DFT results

one niobium atom on an unsupported 1H-phase WSe2 monolayer with one selenium vacancy on the upper side, at the transition state for passing through
functional: r²SCAN+rVV10
remark: the spin state depends on the k-mesh; the top is a crossing of two electronic states
Hirshfeld moment on Nb: 1.82 μB
total magnetization: 3 μB